Calculated properties

Na2CN2 (space group C2/m)
functional: r²SCAN
total (electronic + ionic) dielectric constant: 6.1